Simulation summary

* reaction Ir(cod)(Cp)* + O* → Ir(cyclo[CCHCHCHCH])(cod)* + OH* on Ir(211) precovered with 7.7 O per nm², 1.82 nm² cell, cod: 1,5-cyclooctadiene: harmonic transition-state theory on RPBE//rev-vdW-DF2 (remark: the barrier may be too low, as DFT didn't follow the whole path; may be too fast, as any rise to the separated fragments isn't counted) log10 k_fwd (s⁻¹ per site, unit coverages) at 200 °C 5.3, log10 k_fwd (s⁻¹ per site, unit coverages) at 300 °C 6.6, log10 k_fwd (s⁻¹ per site, unit coverages) at 400 °C 7.6
* transfer of one hydrogen atom from CH3OH* to the surface, leaving CH3O*, on Rh(211) initially covered with 1.7 Cp rings/nm², surface cell area 1.78 nm²: harmonic transition-state theory on r²SCAN+rVV10//rev-vdW-DF2 (remark: the same calculation in rev-vdW-DF2 missed its lab check on clean surfaces' barriers; the search may have missed a lower arrangement of the layer; the slab's lower magnetic state isn't used) log10 k_f(200 °C) in s⁻¹ 8.8, log10 k_f(300 °C) in s⁻¹ 9.6, log10 k_f(400 °C) in s⁻¹ 10.1, 300 °C reverse rate constant per site at unit coverages, log10(k/s⁻¹) 2.7